Computed values

La4Ni3Si in Pmm2; DFT (r2SCAN); average La Bader charge: 1.10 e; average Ni Bader charge: -1.06 e; average Si Bader charge: -1.21 e
Rb4VTe4 in P42/nmc; r²SCAN+rVV10; average Rb Bader charge: 0.79 e; average V Bader charge: 1.20 e; average Te Bader charge: -1.09 e
NaNb2PS10 in C2/c; r²SCAN+rVV10; average Na Bader charge: 0.88 e; average Nb Bader charge: 1.71 e; average P Bader charge: 1.68 e; average S Bader charge: -0.60 e
Sc3Pt2Ga3 in P-62m; DFT (r2SCAN); average Sc Bader charge: 1.61 e; average Pt Bader charge: -1.77 e; average Ga Bader charge: -0.43 e